When AgSn2 [No. 225] (under biaxial strain of -1.6% in the (111) plane) is calculated with HSE06 (remark: without LO-TO splitting), the highest optical phonon frequency at Γ is 124 1/cm.